Simulation summary

Zr5Se6Te4 (space group P-3m1)
functional: HSE06 hybrid DFT
remark: doubtful: it includes the strain energy of another functional's geometry
heat of formation: -1.3 eV/atom